| compound | system | theory | remark | result |
|---|---|---|---|---|
| Cp adsorbed on Mo/Si-terminated tetragonal MoSi2(110) | - | rev-vdW-DF2 | this method missed its lab check | formation energy (against CH4(g) and H2(g)) 4.83 eV |
| C on Si's site near the interface of SiO2 on the polar faces of 4H-SiC | 2.3 Å into the amorphous SiO2 from interface 2, the C face, (000-1), of 4H-SiC against SiO2, at a site bonded to 4 O, Fermi level at the VBM of 4H-SiC, against graphite and Si | hybrid DFT (HSE06) | one site in one model; includes a wider rearrangement of the stack; not checked against measurements | formation energy (charge 0) 7.30 eV |
| N on O's site near the interface of amorphous Al2O3 on amorphous InGaZnO4 | 1.8 Å into the amorphous InGaZnO4 from interface 2, at a site bonded to 2 In + 2 Zn, Fermi level at the VBM of amorphous InGaZnO4, against N2 molecules and O2 molecules | DFT (r2SCAN) | one site in one model; includes a wider rearrangement of the stack; not converged with the cell's size; an unsure charge correction; not checked against measurements | formation energy (charge +5) -1.43 eV; formation energy (charge +4) -0.33 eV; formation energy (charge +3) 1.43 eV |
| Al(CH3) on RhAl(110), Al/Rh-terminated, precovered with Al(CH3) at 5.9 nm⁻² | lateral cell area: 1.01 nm² | r2SCAN+rVV10//rev-vdW-DF2 | the same calculation in rev-vdW-DF2 missed its lab check on clean surfaces | formation energy (against Al(s), CH4(g) and H2(g)) -0.16 eV; change in adsorption energy from the clean surface (positive if weaker) 0.86 eV |